First-principles data

We ran PBEsol+DMFT on a slab model of the (10-10) surface of InTi3 (thickness: approx. 10 Å) and found that its largest persistent d-electron local moment in the paramagnet is 0.499 μ_B, its maximum equal-time d-shell moment is 1.762 μ_B and its quasiparticle mass enhancement is 1.356.
We ran DFT-PBEsol on Zn2MgTe3 (space group Cc, monoclinic) and found that its volume per atom is 29.7 Å3/atom.
We ran DFT-HSE06 on CaPd4Ga6 (space group P-6m2) and found that its density of states N(E) averaged over approximately EF ± 0.4 eV is 0.296 states/eV per atom, its Voigt–Reuss–Hill shear modulus is 24.71 GPa, its aggregate Young's modulus Y (VRH) is 68.72 GPa, its elastic tensor component C11 is 126.4 GPa, its elastic tensor component C12 is 86.35 GPa and its elastic tensor component C13 is 95.53 GPa.
We ran DFT (LDA) on the (101) facet of ScBaP (space group P4/nmm, tetragonal) (t_film = 7.8 Å) and found that its vacuum work function is 1.24 eV.
When the (110) surface of NaFeGe2O6 (space group C2/c) (13.1 Å film) is calculated with DFT (LDA) (remark: not the ground state), the highest spin magnetic moment among all atomic sites is 4.138 μ_B.
We ran DFT-PBEsol on the (11-20) facet of Cu2AgNi (space group R-3m, rhombohedral) (t_film = 5.2 Å) and found that its average nearest-neighbour interatomic distance is 2.426 Å, its height difference between the highest and lowest nuclei in the film is 4.335 Å and its minimum interatomic distance is 2.303 Å.
When a neutral O interstitial in Sc2GeTe (space group R-3m) (28-atom cell) is calculated with DFT-HSE06, the density of states N(E) averaged over approximately EF ± 0.4 eV is 0.116 states/eV per atom.
We ran DFT-HSE06 on a neutral Se monovacancy (VSe) (site 2 of 2) in Y8C3Se4O (space group R-3m, rhombohedral) (32-atom supercell) and found that its density of states N(E) averaged over approximately EF ± 0.4 eV is 0.260 states/eV per atom.
When the (11-20) surface of PtAg2Cu4 (space group R3m) (4.1 Å film) is calculated with DFT-HSE06 (remark: doubtful: it includes the strain energy of another functional's geometry), the specific surface energy is 1.34 J/m².
We ran DFT (LDA) on Au at the Ag position (AuAg) in Cu2Ag (space group Fd-3m, cubic) (1/8 substitution) (remark: doubtful: it includes the strain energy of another functional's geometry) and found that its energy of substitution is -0.23 eV.
We ran DFT-HSE06 on Zn3Hg2S3Se2 (space group R3m, rhombohedral) and found that its calculated largest energy gap near the Fermi level is 0.881 eV and its calculated E_LUMO − E_HOMO is 0.881 eV.
We ran r²SCAN+rVV10 on the (001) facet of Sn6Ni4Ca (space group I-42m, tetragonal) (t_film = 9.4 Å) and found that its specific surface energy is 0.70 J/m².
We ran HSE12 on Ta2MoWIr6Co6 (space group Imm2) (remark: doubtful: it includes the strain energy of another functional's geometry) and found that its E_mix (ref. TaWIr3Co3 and TaMoIr3Co3, both Amm2) is 187.6 meV atom⁻¹.
We ran HISS on the (010) facet of AlAg2Te3 (space group Cc, monoclinic) (t_film = 19.9 Å) and found that its calculated energy band gap is 0.00 eV.
We ran optB86b-vdW on RuNiCu (space group Imm2) (remark: doubtful: it includes the strain energy of another functional's geometry) and found that its ΔEf is 0.24 eV per atom.
We ran DFT-HSE06 on As at the P position (AsP) in GaKPH (space group P3m1, trigonal) (dopant: As, 11.1%) and found that its calculated largest energy gap near the Fermi level is 2.592 eV and its calculated E_LUMO − E_HOMO is 2.592 eV.
We ran HISS on the (100) surface of Zn3STe2 (space group Imm2) (12.4 Å film) and found that its electron affinity χ is 3.15 eV.
We ran DFT (LDA) on a neutral O monovacancy (VO) in LaK2O6I (space group Fm-3m, cubic) (relative to the pure elements, supercell of 40 atoms) (remark: doubtful: it includes the strain energy of another functional's geometry) and found that its E_form is 2.74 eV.
We ran WC on Tl at the K position (TlK) in KH4F5 (space group C2/c, monoclinic) (1/4 substitution) and found that its calculated largest energy gap near the Fermi level is 6.309 eV and its calculated E_LUMO − E_HOMO is 6.309 eV.
When a neutral N monovacancy (VN) (site 1 of 3) in Hf3CN2 (space group P4/mmm, tetragonal) (relative to the pure elements, supercell of 48 atoms) is calculated with PET-OMAD-S (machine-learned potential), the E_form is 3.84 eV.
We ran N12 on Tl2RbF7 (space group Cmmm, orthorhombic) and found that its calculated minimum direct band gap is 2.250 eV.
When ScY2Ge2 (space group P4/mbm, tetragonal) is calculated with DFT-r2SCAN, the density of states N(E) averaged over approximately EF ± 0.2 eV is 0.750 states/eV per atom.
When the (11-20) surface of Sr2Ag2PBi (space group P3m1) (4.6 Å film) is calculated with HISS, the calculated minimum direct band gap is 1.271 eV.
When Ga3Au4ScSr2 (space group P-4m2, tetragonal) is calculated with HISS, the density of states N(E) averaged over approximately EF ± 0.4 eV is 0.436 states/eV per atom.
When the (11-20) facet of CuNiSb2 (space group P-3m1, trigonal) (t_film = 6.1 Å) is calculated with DFT-PBEsol, the vacuum work function is 4.68 eV.
We ran HSE03 on the (11-20) facet of Pd2YSb (space group P63/mmc, hexagonal) (t_film = 11.3 Å) (remark: doubtful: it includes the strain energy of another functional's geometry) and found that its specific surface energy is 1.14 J/m².
We ran vdW-DF3-opt2 on S at the N position (SN) in Zr3Hf3C4N2 (space group P-3m1, trigonal) (1/6 substitution) and found that its density of states N(E) averaged over approximately EF ± 0.4 eV is 0.197 states/eV per atom.
We ran rVV10 on a 2D sheet of PtVTiSe6 (space group Cm, monoclinic) (layer number N = 1) and found that its net magnetization is 0.11 Bohr magnetons per atom.
We ran DFT-r2SCAN on P substituting for N (site 4 of 6) in ScGa2Al3N6 (space group P3m1) (1 in 18) and found that its length of lattice vector a is 3.234 Å, its c-axis lattice parameter is 15.65 Å, its average bond length at the dopant site (4 nearest neighbors) is 2.246 Å and its relative change in volume per atom is 3.915 %.
When Ge at the Sb position (GeSb) in Al2AsSb (space group C2/m, monoclinic) (1/18 substitution) is calculated with DFT-PBEsol, the energy of substitution is 0.30 eV.
We ran r²SCAN+rVV10 on Ca at the Mg position (CaMg) in chalcopyrite SnMgSb2 (1/10 substitution) (remark: doubtful: it includes the strain energy of another functional's geometry) and found that its energy of substitution is -0.41 eV.
We ran DFT-r2SCAN on Gd2Si2O7 (space group P21/c, monoclinic) and found that its net magnetization is 1.27 Bohr magnetons per atom.